With DFT (r2SCAN), we obtain for the (310) surface of U3Ni3Sn4 (I-43d) a surface energy of 1.34 J/m².
With r2SCAN+rVV10, we obtain for a (010)-oriented surface of Ga1 Pr1 Te2 (Pmc21) a surface energy of 0.56 J/m².
With DFT (r2SCAN), we obtain for a (210)-oriented surface of A15 V3As (Pm-3n) a surface energy of 2.47 J/m².
With DFT (r2SCAN), we obtain for a (131)-oriented surface of N1 Nb3 Si1 (Cmcm) a surface energy of 2.02 J/m².
With r2SCAN+rVV10, we obtain for a (012)-oriented surface of Cd1 Cu2 Se2 Sn1 Te2 (Fmm2) a surface energy of 0.50 J/m².
Calculations on a (001)-oriented surface of scheelite-type lead tungstate (I41/a) with DFT (r2SCAN) yield a surface energy of 0.35 J/m².
Calculations on a (131)-oriented surface of Se3 Zr2 (C2/m) with DFT (r2SCAN) yield a surface energy of 0.55 J/m².
Calculations on the (201) surface of Sm2Pd2In (P4/mbm) with DFT (r2SCAN) yield a surface energy of 1.06 J/m².